At the r²SCANh level, RhSbAs (P21/c) shows a formation energy of -0.64 eV per atom. According to DFT-r2SCAN, MnP-type nickel monosilicide (Pnma) has a formation energy of -0.47 eV per atom. Experiment gives it a formation enthalpy of -20.5 kcal/mol (298 K).